Simulation summary

At the HSE06 level, CsKLi2Te2 (P4mm, no. 99) shows a V/N of 34 Å3/atom.

At the PBEsol level, LN-type zinc metastannate (+2.25% strain applied along the [0001] axis) shows a V/N of 11 Å3/atom.